First-principles data

C dangling bond (three Si back bonds) near the interface of SiO2 with the polar faces of 4H-SiC, 0.8 Å into the 4H-SiC from interface 2, the C face, (000-1), of 4H-SiC against SiO2, total charge +1, reaction: among the atoms of C-H + H in a bond of the channel, a step that breaks C-H and Si-H and forms C-H and C-Si | HSE06 (remark: one path at one site in one model; a more direct path may be much lower; this method missed its lab check) | TS energy w.r.t. neutral DB + H2(g) + h⁺ at E_VBM(4H-SiC): -1.15 eV